Computed values

Formula, Space group, System, Functional, Remark, Result
amorphous InGaZnO_x (In/Ga/Zn molar ratio 3/1/1), -, "In atom (bonded to 4 O; to 5 O without the defect; 2.49 Å from the defect) at interstitial H (charge +1; as a hydroxyl; nearest metals In at 2.5 Å, Ga at 2.6 Å, Zn at 2.6 Å, In at 2.6 Å and In at 2.7 Å)", LAK on r2SCAN geometries, "such values missed their lab check, which had only other elements; a learned potential made the glass", ¹¹⁵In quadrupolar coupling constant C_Q -328 MHz
WS2, -, "primary S recoil, 2H, 3-fold W-coordinated PKA, 150 atoms, T = 0 K, r2SCAN+rVV10 lattice constants, PKA direction [0.8 -1 0.2 -0.14] at 60° to a bond, impact parameter 1.4 Å on the S atom 2.8 Å ahead, one run, E_PKA = 14.3 eV", r2SCAN molecular dynamics, -, distance between the recoiling atom and its original site 3.65 fs into the recoil 0.34 angstrom; distance between the recoiling atom and its original site 6.16 fs into the recoil 0.56 angstrom; distance between the recoiling atom and its original site 8.78 fs into the recoil 0.78 angstrom; distance between the recoiling atom and its original site 11.56 fs into the recoil 1.00 angstrom; distance between the recoiling atom and its original site 17.73 fs into the recoil 1.44 angstrom; distance between the recoiling atom and its original site 26.43 fs into the recoil 1.99 angstrom
a single Zn adatom on bare wurtzite ZnO(10-10), -, -, transition-state theory on HSE06//r2SCAN+rVV10 with r2SCAN+rVV10's prefactor, the same calculation in r2SCAN+rVV10 missed its lab check on barriers, Γ_hop per path in the second easiest direction at 25 °C 490 s⁻¹; Γ_hop per path in the second easiest direction at 100 °C 51000 s⁻¹; Γ_hop per path in the second easiest direction at 250 °C 1e+07 s⁻¹; Γ_hop per path in the second easiest direction at 400 °C 2e+08 s⁻¹
"HfSSe(Se-Hf-S)/ZrS2 in AbC AbC stacking, HfSSe on top and its atoms listed from the bottom", -, "site letters run upward, cations lowercase and anions uppercase, layers constrained to equal in-plane lattice constants", LDA, not checked against measurements, valence band maximum with respect to the top-surface vacuum level -5.799 eV; conduction-band minimum (CBM) measured from the upper-surface vacuum level -5.481 eV
MgO, -, "Hg replacing Mg, spin magnetic moments of 1 and 0 μB in charge states -1 and -2, respectively", DD-r2SCAN, such values missed their lab check, luminescence band width at 0 K for capture of a hole by the defect with charge -2 0.71 eV
"indium zinc oxide (amorphous, 1 In per 1 Zn)", -, "In atom (bonded to 6 O; to 5 O without the defect; 3.76 Å from the defect) at an O vacancy holding one H (charge -1; as H on metal; the missing O was bonded to 3 In; nearest metals In at 2.1 Å, In at 2.2 Å, In at 2.3 Å, Zn at 3.1 Å and Zn at 3.2 Å)", LAK on r2SCAN geometries, "such values missed their lab check, which had only other elements; a learned potential made the glass; it may ionize in a larger cell; metals trap two of the electrons, and in HSE06 such forms are almost never as stable as charge +1", ¹¹⁵In quadrupolar coupling constant C_Q -344 MHz
cubic Y2O3, Ia-3, "F replacing O, M_tot = 1 μ_B at q = 0, M_tot = 0 μ_B at q = -1, metastable state at q = 0", r²SCAN, it has rearranged away from the named sites; the host also self-traps holes; such energies were too low in their lab check, "vertical transition energy for radiative hole capture, initial charge state -1 3.18 eV"
gaseous Ti(OEt)4, -, name: tetraethoxotitanium, binary-encounter-Bethe (BEB) theory on G0W0 levels//ωB97X-D3(BJ), not checked against measurements, "kiz (Maxwellian, Te = 2 eV) 6.6e-16 m³/s; kiz (Maxwellian, Te = 3 eV) 5.8e-15 m³/s; kiz (Maxwellian, Te = 5 eV) 4.1e-14 m³/s; kiz (Maxwellian, Te = 10 eV) 2.3e-13 m³/s"
MgZnO2 in space group Pmc2₁ doped to 1.3×10²¹ cm⁻³ with W on the Zn sublattice (6.25% of sites), -, "ordered alloy, periodic array of neutral dopants, at the undoped r2SCAN lattice, site symmetry 1, no spin-orbit coupling", HSE06 on r2SCAN geometries, "not checked against measurements; another form is close in energy, and other methods may prefer it", "mean energy of the second-lowest minority-spin tungsten d level in the conduction band above the valence band maximum 6.93 eV; E_min − E_VBM of the second-lowest minority-spin W d level in the conduction band 6.79 eV; E_max of the second-lowest minority-spin W d level in the CB, referenced to the valence band maximum 7.13 eV; occupation of the second-lowest W-d state within the conduction band (minority-spin channel) 0.0 %; W-projected weight of the second-lowest minority-spin W d level in the conduction band 37 %"
gas-phase dissociative ionization e⁻ + In(SiMe3)Cl2 → InCl2 + SiMe3⁺ + 2 e⁻, -, -, CCSD(T)//ωB97X-D3(BJ), not checked against measurements, thermodynamic energy threshold E_thr at 0 K 9.13 eV
HfO2 on Si(001) with an interfacial SiO2 layer, -, Si atom (bonded to 4 O at 1.61 to 1.62 Å; 2.6 Å from the defect's centre; 2.7 Å into the amorphous SiO2 from the Si/SiO2 interface at the channel's lower face) at an O vacancy (charge 0; 2.5 Å into the amorphous SiO2 from the Si/SiO2 interface at the channel's lower face) in a stack, HSE06, one small model of the interface; atoms move off their sites, ground-state IAO charge of Si 1.83 e
gaseous LaEt2(NH2), -, name: amidodiethyllanthanum, ωB97M-V without VV10//ωB97X-D3(BJ), -, μ 1.52 D
diamond cubic Si, Fd-3m, "Se on Si's site next to Sn on Si's site, net spin 1 μB at charge +1 and 0 μB at charge 0", r²SCAN, such energies were too low in their lab check, "photon energy of vertical emission on electron capture at charge +1, if radiative 0.14 eV; vertical absorption energy for exciting an electron from the defect at charge 0 to the conduction band 0.17 eV; vertical transition energy for radiative hole capture, initial charge state 0 0.61 eV; E_abs for hole photoemission to the valence band from q = +1 (vertical) 0.64 eV"
SiO2 on Si3N4, -, Si atom (bonded to 3 N at 1.76 to 2.03 Å; 3.7 Å from the defect's centre; 5.4 Å into the amorphous Si3N4 from the other interface) at an N vacancy (charge -3; 5.8 Å into the amorphous Si3N4 from the interface) in a stack, r2SCAN ΔSCF on HSE06 geometries, atoms' shifts narrowly missed their lab check; one small model of the interface; atoms move off their sites; a lower structure may be missing; the frozen core made Si's shifts 12% too large in test molecules, Si 2p binding energy shift relative to the average inside the defect-free amorphous Si3N4 -2.91 eV
clean Ir(111) surface, -, "band of the C-H stretch of CH3 bonded to N (the 3rd highest in wavenumber of 3 such; one mode per cell) at the reacting site before the step NMe2* + H* → HNMe2 (earlier: HNMe2 dissociates at a bond to H), computational cell 1.0 nm² in area", rev-vdW-DF2, not checked against measurements, IIR per cell (E ⊥ surface) 2.8 km/mol
diamond (C), -, "substitutional Nb dopant, spin magnetic moments of 0 and 1 μB in charge states +1 and 0, respectively", r²SCAN, -, ΔQ (+1/0) 5.15 amu^½ Å; largest atomic displacement between the +1 and 0 charge states 0.50 angstrom
"chromium-doped GaN, hexagonal BN-like polymorph with planarity enforced, 4.17% cation-site doping", -, "unstressed, disorder represented by a single Ga46Cr2N48 quasirandom cell", LDA, not checked against measurements, cell parameter a 3.287 angstrom; unit-cell edge c 4.636 angstrom
monoclinic HfO2, P21/c, "Sn on Hf's site next to Sn on Hf's site, in its lowest form at each charge", HSEsol, not checked against measurements, "relaxation volume ΔV_rel of the +1 charge state, Fermi energy at the valence band edge 0.4 Å³; ΔV_rel (q = +1, EF = EC) 2.2 Å³"
InGaZnO4, P2/m, "W on In's site next to a vacancy of Ga, with its cations ordered, on the In site with 6 O neighbours at a mean 2.19 Å, net spin 2 μB at charge +2 and 1 μB at charge +1", r²SCAN, "one charge would lose its carrier to a band; such barriers missed their lab check, and real ones can be far lower", "electron capture barrier Eb (classical, CCD, initial charge state q = +2) 1.25 eV; hole capture barrier Eb (classical, CCD, initial charge state q = +1) 0.16 eV"
"indium gallium oxide (amorphous, 3 In per 1 Ga)", -, "O atom (bonded to 3 In and 1 Ga; 2.60 Å from the defect) at an O vacancy holding one H (charge -1; as H on metal; the missing O was bonded to 4 In; nearest metals In at 2.0 Å, In at 2.3 Å, In at 2.3 Å, In at 2.3 Å and In at 3.6 Å)", LAK on r2SCAN geometries, "such values missed their lab check; a learned potential made the glass; it may ionize in a larger cell; metals trap two of the electrons, and in HSE06 such forms are almost never as stable as charge +1", oxygen-17 quadrupolar coupling C_Q 1.93 MHz
Ga substituting for Ag at the Σ9 (221)[1-10] symmetric tilt grain boundary in fcc Ag, -, "one Ga atom per 0.51 nm² of boundary, pulled along its normal at 0 K with the lateral lattice held, 80-site bicrystal 5.8 Å across at its narrowest with boundaries 14 Å apart, strain counted from the clean bicrystal's length, tension positive", RPBE, -, normal traction at 0% strain 0.5 GPa; normal traction at 3% strain 2.5 GPa; normal traction at 6% strain 4.1 GPa; normal traction at 9% strain 5.3 GPa; normal traction at 9.75% strain 5.2 GPa; normal traction at 10.5% strain 5.2 GPa
"gallium zinc oxide (amorphous, 2 Ga per 1 Zn)", -, "O atom (neighbours Ga at 1.97 Å (which has 4 O), Zn at 1.97 Å (4 O), Zn at 2.10 Å (4 O), Zn at 2.11 Å (4 O); 3.89 Å from the defect) at an O vacancy (charge 0; the missing O was bonded to 3 Ga; nearest metals Ga at 1.6 Å, Ga at 1.7 Å, Zn at 3.4 Å, Zn at 3.4 Å and Ga at 3.5 Å), 1 eV smearing, energy calibration from the experimental ZnO peak position", r2SCAN with half a core hole, not checked against measurements; a learned potential made the glass; includes a lasting rearrangement of the glass, "oxygen K-edge photoabsorption cross section at peak 1 of 3 1.72 Mb; O K-edge XANES peak height (absolute cross section, 2nd of 3 peaks) 0.65 Mb; σ_abs at the 3rd of 3 O K-edge peaks 0.55 Mb"
α-quartz SiO2(0001) with a geminal silanol density of 9.7 nm⁻², -, "surface O atom (bonded to Si, and to Al of the adsorbate; level with the adsorbate-free surface's top heavy atom) beside reacted Al(NMe2)3 (turned into C6H20AlN3 (with H2 from the slab, on O)), at a coverage of 0.70/nm²", r2SCAN ΔSCF on r2SCAN+rVV10 geometries, "its lab check passed, but had no case like this; other products may be lower", "EB(O 1s) (adsorbate-free surface E_vac = 0, calibrated to one experimental line) 537.18 eV; O 1s binding energy shift relative to the substrate peak -0.83 eV; initial-state part of BE(O 1s) − BE(substrate O 1s) -0.68 eV; O 1s XPS shift due to final-state effects, measured from the substrate's own peak -0.15 eV"
gaseous Ru(MeCp)(dmpd), -, "name: (2,4-dimethylpentadienyl)(methylcyclopentadienyl)ruthenium", binary-encounter-Bethe (BEB) theory on G0W0 levels//ωB97X-D3(BJ), not checked against measurements, "kiz (Maxwellian, Te = 2 eV) 2.6e-15 m³/s; kiz (Maxwellian, Te = 3 eV) 1.5e-14 m³/s; kiz (Maxwellian, Te = 5 eV) 7.4e-14 m³/s; kiz (Maxwellian, Te = 10 eV) 3.3e-13 m³/s"
triply charged cation [Cr(C2H3N3)2(H2O)4]³⁺ in water, -, "octahedral, quartet, ligand bound by 2 ring N, protonated at ring N ×2; ligand, in any protonation state: 1,2,4-triazole", ωB97M-V/SMD//B3LYP-D4 with no outer waters, -, HOMO eigenvalue -10.930 eV; LUMO energy (may be a diffuse state) -0.312 eV; ΔG_solv (implicit solvent) -1625.7 kJ/mol; dipole moment μ about the centre of mass 5.73 D
the transition state of the gas-phase abstraction Rh(EtCp)(chd) + CH3 → Rh(cyclo[C(CH2CH2)CHCHCHCH])(chd) + CH4, -, "doublet path; chd: 1,3-cyclohexadiene", ωB97X-D3(BJ), -, C-H distance (breaking bond) 1.33 angstrom; Mayer bond order of the breaking C–H bond 0.53; length of the forming C–H bond 1.37 angstrom; Mayer bond index for the forming C-H bond 0.53
HfZrO4, Pc, "W on Hf's site next to interstitial H, polar orthorhombic phase, Hf and Zr in alternate (001) planes, charge +1, spin 1, about C1 symmetry, nucleus: Zr with 7 O at 2.03 to 2.27 Å, 3.37 Å from the atom with the most spin", r2SCAN on HSE06 geometries, hardly checked against measurements for such a metal; the isotropic part lacks core polarization; in a test radical the isotropic part was over 25% off the all-electron value, "b(⁹¹Zr) (axial hf coupling, A∥ = a + 2b) -0.29 MHz"
hexagonal wurtzite Al0.67Sc0.33N with a cation-site Hf fraction of 4.17% and an anion-site C fraction of 4.17%, -, "cell relaxed to zero stress, single Al30Sc16Hf2C2N46 SQS, lowest-energy polarization inversion path found with no imposed uniformity, 48 f.u.", PBEsol, not checked against measurements, polarization switching barrier 49.6 meV per formula unit
RuOF4(a) → RuF4(a) + O(a) on the Ru(0001) surface with a preadsorbed silicon density of 11.8 atoms/nm², -, slab area 1.02 × 10⁻¹⁴ cm² per cell, rev-vdW-DF2, this method missed its lab check on clean surfaces' barriers; the surface itself rearranges; an adsorbed state may be short-lived; it may split as it lands; the layer has a lower arrangement that the search missed; no saddle was found on the path; further bonds break past the saddle, ΔE_max of the proposed path vs. adsorbed reactant 0.00 eV
MeOH adsorbed on β-Si3N4(0001) with 6.0 Cl and 6.0 NH per nm², -, "not dissociated, surface concentration 0.67E14 cm-2", rev-vdW-DF2//r2SCAN+rVV10, not checked against measurements, "energy of adsorption, negative when adsorption is favorable -0.21 eV"
gaseous Co(acac)(OOH), -, acac: acetylacetonate, ωB97M-V//ωB97X-D3(BJ), -, ΔE(doublet − quartet) 31.7 kJ/mol
"indium zinc oxide (amorphous, 2 In per 1 Zn)", -, "mean spectrum of 8 random O atoms, pristine, quenched model 8, 1 eV broadening, energies calibrated against the measured ZnO peak", r2SCAN with half a core hole, such values missed their lab check; a learned potential made the glass, photon energy at which the O K-edge absorption cross section first reaches 0.25 Mb 531.42 eV; centre of gravity of the oxygen K-edge X-ray absorption spectrum over 528–548 eV 538.51 eV; position of the 1st of 2 absorption peaks at the O K edge 533.5 eV; O K-edge XAS peak position (peak 2 of 2) 537.3 eV